First-principles data

## AlNbO3 (C2/m, No. 12)
r2SCAN meta-GGA results
ρ: 5.03 g/cm^3
decomposition energy (negative if stable): 61 meV/atom
cohesion energy: 6.60 eV per atom

## FeNb2O7 (P2/c, No. 13)
r2SCAN+U+rVV10 results
ρ: 5.23 g/cm^3
decomposition energy (negative if stable): 130 meV/atom

## La2CuAlO6 (P21/c, No. 14)
r2SCAN+U results
ρ: 6.86 g/cm^3
decomposition energy (negative if stable): 24 meV/atom

## Ga2MoO6 (P-31m)
r2SCAN meta-GGA results
ρ: 6.14 g/cm^3
decomposition energy (negative if stable): 91 meV/atom
cohesion energy: 5.14 eV per atom

## Mg2VO3 (Ibam, No. 72)
r2SCAN+U results
ρ: 4.26 g/cm^3
decomposition energy (negative if stable): 8 meV/atom

## AgCuAl2S4 (Pc)
r2SCAN meta-GGA results
ρ: 3.71 g/cm^3
decomposition energy (negative if stable): 13 meV/atom
cohesion energy: 4.15 eV per atom

## CaSn8 (R-3m, No. 166)
r2SCAN meta-GGA results
ρ: 5.34 g/cm^3
decomposition energy (negative if stable): 39 meV/atom
cohesion energy: 3.27 eV per atom
DOS at E_F: 0.03 per eV per atom

## Mn3FeGe3 (Cmcm)
r2SCAN meta-GGA results
ρ: 7.13 g/cm^3
decomposition energy (negative if stable): 68 meV/atom
cohesion energy: 3.81 eV per atom
DOS at E_F: 0.47 per eV per atom